We ran rev-vdW-DF2 with HSE06 band edges on carbon in an interstitial position in Pb₂ZrTiO₆ (PZT 50/50) (space group R3m) (with the pure elements as reservoirs) (remark: a lower state may be missing; not checked against measurements) and found that its formation energy with Fermi level in mid gap is 2.08 eV and its most stable charge with Fermi level in mid gap is 4 e.